First-principles data

Formula	Symmetry	Method	Remark	ΔE_f [eV per atom]
ordered Zr0.5Ti0.5N	P-3m1	DFT-PBEsol	-	-1.79
AgIn2Sn	Cm	optB88-vdW	doubtful: it includes the strain energy of another functional's geometry	0.12
HfVSnS6	R3	r2SCAN+D3(BJ)	-	-1.08
Ga2AlPAs2	Cm	PET-OMAD-S (machine-learned potential)	-	-0.38
Cd2HgZnTe4	Pm	DFT (LDA)	-	-0.32
Ge4Si3C	Pm	DFT-r2SCAN	-	0.30
ZrNi2Zn3	P6/mmm	r2SCAN+rVV10	-	-0.36
InGa5BAs7	R3m	r2SCAN+rVV10+SOC	-	-0.26
B1 beryllium telluride	-	DFT-PBEsol	-	0.08
Sc2PSb	P4/mmm	MACE-MPA-0 (machine-learned potential)	-	-1.07
lutetium orthotantalate	Cmc21	DFT-r2SCAN	-	-3.42
FrLiMgTeSe	C2221	PET-MAD-S 1.6+D3(BJ) (machine-learned potential)	-	-1.36
CrPdNi4	F-43m	RPA@PBEsol	not the ground state; doubtful: it includes the strain energy of another functional's geometry	0.08
ordered Sn0.625Si0.375	Pm	MACE-MPA-0 (machine-learned potential)	-	0.13
Zn3AsI3	Pm	DFT-r2SCAN	-	-0.65
LiZrBi	P4/nmm	DFT-HSE06	-	-0.39